Computed values

r2SCAN+rVV10 run on KMg4Bi3 [P4/mmm] finished: E above hull = 0.0 meV per atom, cohesive energy per atom = 2.42 eV/atom, density = 5.04 g/cm^3, energy of formation including the spin-orbit interaction = -0.419 eV/atom
r2SCAN run on Na₂CdSiS₄ [No. 82] finished: ab-plane hole mass = 1.6 m_0, m*_h,∥c = 1.9 m_0